## GeSiN$_{2}$O (space group P2$_{1}$), (100) surface, 19.2 Å thick
PBEsol results
mean nearest-neighbour distance: 1.700 Å
distance between the top and bottom atomic planes of the slab: 17.76 Å
minimum interatomic distance: 1.618 Å

## Ru (ruthenium metal), slab cut parallel to the (111) plane, thickness ~11 Å, Ir replacing the outermost Ru atoms
PBEsol results
mean nearest-neighbour distance: 2.646 Å
thickness d from the bottommost to the topmost atom: 8.643 Å
d$_{NN}$ between a substituted site and the rest of the film: 2.641 Å